Task: estimate the r²SCAN result for a (110) slab of Cu$_2$Au$_8$Mn (about 8 Å thick (on the ordered crystal's own axes), with Pd for the outermost Au).
Answer: net spin moment 0.42 Bohr magnetons per atom

Q: What does r²SCAN give for the Cu$_2$Ag$_3$Co (11-20) surface (space group P3m1) (5.4 Å film)?
A: The net spin moment is 0.32 Bohr magnetons per atom.

Q: What does HISS give for the (11-20) surface of LaFeO3 (space group R-3c) (8.2 Å film)?
A: The net spin moment is 0.87 Bohr magnetons per atom.

Task: estimate the AM05 result for AlRuCrHf (space group F-43m).
Answer: net spin moment 0.75 Bohr magnetons per atom

Task: estimate the r²SCAN+rVV10 result for the CrLiRb$_2$I$_6$ (10-10) surface (space group P-3m1) (20.5 Å film).
Answer: net spin moment 0.30 Bohr magnetons per atom

Task: estimate the GGA-PBEsol result for the (110) surface of FeCo2Pt (space group P4mm) (7.4 Å film).
Answer: net spin moment 1.66 Bohr magnetons per atom

Task: estimate the HSE06 result for the NiCo$_2$Ta (100) surface (space group I-4m2) (7.2 Å film).
Answer: net spin moment 0.79 Bohr magnetons per atom

Task: estimate the HSE06 result for a (100) slab of AgBaSb (about 7 Å thick (on the ordered crystal's own axes), with Cu for the outermost Ag).
Answer: net spin moment 0.05 Bohr magnetons per atom

Task: estimate the GGA-PBEsol result for a (101) slab of Co$_2$MoTi$_3$ (about 9 Å thick ({310} on the underlying cubic axes), with Ir for the outermost Co).
Answer: net spin moment 0.15 Bohr magnetons per atom

Q: What does HSE06 give for NdSBr (space group P2$_1$/c)?
A: The net spin moment is 1.00 Bohr magnetons per atom.

Task: estimate the GGA-PBEsol result for the Fe$_2$Y$_3$B$_2$N$_3$ (100) surface (space group I4/mmm) (3.4 Å film).
Answer: net spin moment 0.40 Bohr magnetons per atom

Q: What does r²SCAN+rVV10 give for MnCa$_5$P$_4$ (space group Cm) (remark: not the ground state)?
A: The net spin moment is 0.50 Bohr magnetons per atom.